PET-OMat-S (machine-learned potential) predicts that La2 Ni1 O6 V1 in R-3 (remark: not the ground state) has a single-crystal elastic constant C11 of 243.7 GPa, a single-crystal elastic constant C12 of 146.2 GPa, a single-crystal elastic constant C13 of 101.6 GPa, a single-crystal elastic constant C33 of 234.6 GPa and a single-crystal elastic constant C44 of -30.80 GPa. r2SCAN+D3(BJ) predicts that As1 C1 Cl1 in I4mm has a single-crystal elastic constant C11 of 3.58 GPa, a single-crystal elastic constant C12 of 5.33 GPa, a single-crystal elastic constant C13 of 1.12 GPa, a single-crystal elastic constant C33 of 13.74 GPa and a single-crystal elastic constant C44 of -1.35 GPa. SevenNet-0 (machine-learned potential) gives Bi2 Zn1 in P6/mmm (remark: doubtful: it relaxed to a cell whose proportions differ from the given one's by over 8%) a single-crystal elastic constant C11 of 27.55 GPa, a single-crystal elastic constant C12 of 44.58 GPa, a single-crystal elastic constant C13 of 30.01 GPa, a single-crystal elastic constant C33 of 103.7 GPa and a single-crystal elastic constant C44 of -1.00 GPa. MACE-MPA-0 (machine-learned potential) gives As1 Co1 Cu1 in P4/nmm a single-crystal elastic constant C11 of 178.9 GPa, a single-crystal elastic constant C12 of 82.83 GPa, a single-crystal elastic constant C13 of 77.76 GPa, a single-crystal elastic constant C33 of 209.5 GPa and a single-crystal elastic constant C44 of -30.85 GPa. GGA-PBEsol gives ordered Ba0.25Ca0.75O in Pm-3m (at the lattice parameters of SrCa3O4) (remark: doubtful: two programs disagree under PBEsol) a single-crystal elastic constant C11 of 291.2 GPa, a Poisson's ratio (Hill) of 0.296 and a polycrystalline P-wave velocity of 7.235 km s⁻¹. EAM (force field) predicts that Al4 Co2 Cu1 Pt1 in R-3m has a single-crystal elastic constant C11 of 166.4 GPa, a single-crystal elastic constant C12 of 97.84 GPa, a single-crystal elastic constant C13 of 74.08 GPa, a single-crystal elastic constant C33 of 198.8 GPa and a single-crystal elastic constant C44 of 12.42 GPa. GGA-PBEsol predicts that TiIrCoRu in F-43m (remark: doubtful: the cell is unstable against strain in DFT) has a single-crystal elastic constant C11 of 131.9 GPa, a single-crystal elastic constant C12 of 279.2 GPa and a single-crystal elastic constant C44 of -15.32 GPa. r²SCAN predicts that B2 Ca1 F2 O3 in P31m (at the lattice parameters of SrB2O3F2) has a single-crystal elastic constant C11 of 204.7 GPa, a single-crystal elastic constant C12 of 57.39 GPa, a single-crystal elastic constant C13 of -7.18 GPa, a single-crystal elastic constant C33 of 106.3 GPa and a single-crystal elastic constant C44 of -15.73 GPa. SevenNet-l3i5 (machine-learned potential) gives AuZn5Ga4 in R-3m a single-crystal elastic constant C11 of 56.17 GPa, a single-crystal elastic constant C12 of 59.10 GPa, a single-crystal elastic constant C13 of 52.47 GPa, a single-crystal elastic constant C33 of 89.41 GPa and a single-crystal elastic constant C44 of 2.99 GPa. PET-OMat-S (machine-learned potential) gives Au1 Sb1 Sn1 in R-3m a single-crystal elastic constant C11 of 77.87 GPa, a single-crystal elastic constant C12 of 50.70 GPa, a single-crystal elastic constant C13 of 36.18 GPa, a single-crystal elastic constant C33 of 34.64 GPa and a single-crystal elastic constant C44 of -6.34 GPa. GGA-PBEsol predicts that Hf1 In1 Nb2 in P4/mmm (remark: doubtful: the cell is unstable against strain in DFT) has a single-crystal elastic constant C11 of 154.8 GPa, a single-crystal elastic constant C12 of 197.0 GPa, a single-crystal elastic constant C13 of 100.5 GPa, a single-crystal elastic constant C33 of 226.1 GPa and a single-crystal elastic constant C44 of 67.13 GPa. MACE-MPA-0 (machine-learned potential) gives Cu1 Ga1 In1 Pt1 in F-43m a single-crystal elastic constant C11 of 95.38 GPa, a single-crystal elastic constant C12 of 112.1 GPa and a single-crystal elastic constant C44 of -76.00 GPa. HSE predicts that Ga2 Ir3 Ta1 in P4/mmm (under an applied pressure of 5 GPa) (remark: doubtful) has a single-crystal elastic constant C11 of 500.1 GPa. MACE-MPA-0 (machine-learned potential) predicts that As1 Cd1 H1 Zn1 in R-3m has a single-crystal elastic constant C11 of 54.51 GPa, a single-crystal elastic constant C12 of 54.47 GPa, a single-crystal elastic constant C13 of 43.69 GPa, a single-crystal elastic constant C33 of 78.53 GPa and a single-crystal elastic constant C44 of -4.86 GPa. r²SCAN predicts that Na1 O2 Sc1 in R-3m (remark: doubtful: the cell is unstable against strain in DFT) has a single-crystal elastic constant C11 of 207.4 GPa, a single-crystal elastic constant C12 of 56.25 GPa, a single-crystal elastic constant C13 of 31.88 GPa, a single-crystal elastic constant C33 of 299.9 GPa and a single-crystal elastic constant C44 of -31.14 GPa. GGA-PBEsol gives Cr1 Fe1 Ge1 Rh1 in F-43m (remark: doubtful: the cell is unstable against strain in DFT) a single-crystal elastic constant C11 of 194.6 GPa, a single-crystal elastic constant C12 of 252.7 GPa and a single-crystal elastic constant C44 of 112.4 GPa. MACE-MPA-0 (machine-learned potential) gives Co1 Ge2 Ni1 Pt2 in P-4m2 a single-crystal elastic constant C11 of 219.4 GPa, a single-crystal elastic constant C12 of 158.0 GPa, a single-crystal elastic constant C13 of 154.4 GPa, a single-crystal elastic constant C33 of 262.1 GPa and a single-crystal elastic constant C44 of -54.27 GPa. PET-MAD-S 1.6 (machine-learned potential) gives PbMgZn2Te4 in P3m1 a single-crystal elastic constant C11 of 55.36 GPa, a single-crystal elastic constant C12 of 24.21 GPa, a single-crystal elastic constant C13 of 24.23 GPa, a single-crystal elastic constant C33 of 66.36 GPa and a single-crystal elastic constant C44 of -38.58 GPa. GGA-PBEsol predicts that Al4 Mo1 in I4/m (remark: doubtful: the cell is unstable against strain in DFT) has a single-crystal elastic constant C11 of 125.7 GPa, a single-crystal elastic constant C12 of 167.6 GPa, a single-crystal elastic constant C13 of 93.22 GPa, a single-crystal elastic constant C33 of 202.8 GPa and a single-crystal elastic constant C44 of 49.51 GPa. MACE-MPA-0+D3(BJ) (machine-learned potential) predicts that La3Y2LuO9 in P3m1 has a single-crystal elastic constant C11 of 193.0 GPa, a single-crystal elastic constant C12 of 144.7 GPa, a single-crystal elastic constant C13 of 93.07 GPa, a single-crystal elastic constant C33 of 159.3 GPa and a single-crystal elastic constant C44 of 67.84 GPa. PET-MAD-S 1.6 (machine-learned potential) gives ordered Sn0.5Si0.5As in I-42d a single-crystal elastic constant C11 of 97.35 GPa, a single-crystal elastic constant C12 of 71.06 GPa, a single-crystal elastic constant C13 of 32.52 GPa, a single-crystal elastic constant C33 of 42.16 GPa and a single-crystal elastic constant C44 of 15.83 GPa. MACE-MPA-0 (machine-learned potential) predicts that Ir1 S12 Y6 in R-3 has a single-crystal elastic constant C11 of 65.87 GPa, a single-crystal elastic constant C12 of 53.85 GPa, a single-crystal elastic constant C13 of 47.31 GPa, a single-crystal elastic constant C33 of 67.73 GPa and a single-crystal elastic constant C44 of 6.32 GPa. SevenNet-0 (machine-learned potential) predicts that V4Mo3Fe in P4/mmm has a single-crystal elastic constant C11 of 295.5 GPa, a single-crystal elastic constant C12 of 186.7 GPa, a single-crystal elastic constant C13 of 181.3 GPa, a single-crystal elastic constant C33 of 297.4 GPa and a single-crystal elastic constant C44 of -3.83 GPa. GGA-PBEsol gives Cl6 K1 Rh1 in R-3 a single-crystal elastic constant C11 of 24.12 GPa, a single-crystal elastic constant C12 of 22.03 GPa, a single-crystal elastic constant C13 of 15.89 GPa, a single-crystal elastic constant C33 of 36.93 GPa and a single-crystal elastic constant C44 of 12.35 GPa.